Calculated properties

BaZnGa (#194) (on the lattice of SrZnGa) was studied in HSEsol (remark: doubtful: it relaxed to a cell whose proportions differ from the given one's by over 8%), where its electronic density of states near the Fermi level (within about 0.2 eV) equals 0.663 states/eV per atom.